First-principles data

α-quartz SiO2(0001) with 9.7 geminal silanols per nm², band of the antisymmetric C-H stretch of CH3 bonded to Si (6 modes per cell) at the reacting site after the step O-H* + SiMe3(NMe2) → O-SiMe3* + HNMe2, 1.4 nm² cell
functional: PBEsol
remark: such values missed their lab check in r2SCAN+rVV10; the product may have lower forms
harmonic vibrational frequency (intensity-weighted average): 3039 cm-1